Simulation summary

monoclinic Al₄GaInSb₄As₂ [Cm] / PET-OMAD-S (machine-learned potential) / Hill shear modulus 28.36 GPa / Hill Young's modulus EH 72.20 GPa / maximum zone-centre vibrational frequency of the computational cell 339.6 cm-1 / ΔH_mix relative to InGaAl₄Sb₆ (Cm) and InGaAl₄As₆ (Cm) 24.03 meV atom⁻¹ / ν (Hill average) 0.273 / Vickers hardness (empirical model) 4.283 GPa
monoclinic Nb₃TaSe₃S₃ [Pm] / PET-OMat-S (machine-learned potential) / Hill shear modulus 38.74 GPa / Hill Young's modulus EH 99.27 GPa / maximum zone-centre vibrational frequency of the computational cell 381.3 cm-1 / ΔH_mix relative to Nb₄Se₃S₃ (Pm) and Ta₄Se₃S₃ (Pm) -5.270 meV atom⁻¹ / ν (Hill average) 0.281 / polycrystalline longitudinal elastic wave velocity vl 4.351 km s⁻¹
VWSi4 [P4/mmm] / PET-MAD-S 1.6 (machine-learned potential) / Hill shear modulus 180.1 GPa / Hill Young's modulus EH 415.0 GPa / elastic tensor component C11 356.4 GPa / elastic tensor component C12 141.1 GPa / elastic tensor component C13 80.06 GPa / elastic tensor component C33 479.1 GPa
Cd2Hg4S3Se3 [Cm] / optPBE-vdW / Hill shear modulus 12.53 GPa / Hill Young's modulus EH 34.46 GPa / ν (Hill average) 0.375
rhombohedral Nb-Co compound NbCo₃ [R3̄m] / SevenNet-l3i5 (machine-learned potential) / Hill shear modulus 59.33 GPa / Hill Young's modulus EH 163.5 GPa / elastic tensor component C11 309.5 GPa / elastic tensor component C12 188.9 GPa / elastic tensor component C13 171.8 GPa / elastic tensor component C33 321.8 GPa
tetragonal Ta-Mo-Mn-Ru compound TaMo₅Mn₂Ru₄ [I4mm] / MACE-MPA-0 (machine-learned potential) / Hill shear modulus 61.24 GPa / Hill Young's modulus EH 167.7 GPa / maximum zone-centre vibrational frequency of the computational cell 208.8 cm-1 / ν (Hill average) 0.369 / polycrystalline longitudinal elastic wave velocity vl 5.136 km s⁻¹ / transverse elastic wave velocity in the polycrystal 2.339 km s⁻¹
tetragonal iron zinc indium germanide Fe₁₂ZnInGe₂ [I4/mmm] / SevenNet-l3i5 (machine-learned potential) / Hill shear modulus 47.36 GPa / Hill Young's modulus EH 130.7 GPa / maximum zone-centre vibrational frequency of the computational cell 274.9 cm-1 / ΔH_mix relative to Fe₆ZnGe (P4/mmm) and Fe₆InGe (P4/mmm) 10.39 meV atom⁻¹ / ν (Hill average) 0.379 / polycrystalline longitudinal elastic wave velocity vl 5.438 km s⁻¹
trigonal Ga₆As₅N [P31m] / r2SCAN / Hill shear modulus 52.68 GPa / Hill Young's modulus EH 130.6 GPa / ΔH_mix relative to GaN (P63mc) and GaAs (P63mc) 90.67 meV atom⁻¹ / ν (Hill average) 0.240 / Vickers hardness (empirical model) 7.955 GPa / polycrystalline longitudinal elastic wave velocity vl 5.305 km s⁻¹
orthorhombic Sc-Ni-Li-Al compound ScNiLiAl [Imm2] / PET-OMat-S (machine-learned potential) / Hill shear modulus 37.83 GPa / Hill Young's modulus EH 98.85 GPa / ν (Hill average) 0.306 / polycrystalline longitudinal elastic wave velocity vl 5.923 km s⁻¹ / transverse elastic wave velocity in the polycrystal 3.129 km s⁻¹ / Debye characteristic temperature from elastic data 424.3 K
CuAgB2Se4 [I-4] / PBEsol / Hill shear modulus 35.98 GPa / Hill Young's modulus EH 95.55 GPa / maximum zone-centre vibrational frequency of the computational cell 577.6 cm-1 / ν (Hill average) 0.328 / polycrystalline longitudinal elastic wave velocity vl 4.845 km s⁻¹ / transverse elastic wave velocity in the polycrystal 2.453 km s⁻¹
triclinic lithium copper oxide Li₅CuO₄ [P1̄] / SevenNet-0 (machine-learned potential) / Hill shear modulus 35.05 GPa / Hill Young's modulus EH 87.99 GPa / ν (Hill average) 0.255 / polycrystalline longitudinal elastic wave velocity vl 6.082 km s⁻¹ / transverse elastic wave velocity in the polycrystal 3.487 km s⁻¹ / Debye characteristic temperature from elastic data 547.5 K
hexagonal titanium nickel silicide TiNiSi [P6̄2m] / SevenNet-0 (machine-learned potential) / Hill shear modulus 65.58 GPa / Hill Young's modulus EH 175.3 GPa / elastic tensor component C11 249.9 GPa / elastic tensor component C12 126.7 GPa / elastic tensor component C13 151.9 GPa / elastic tensor component C33 255.4 GPa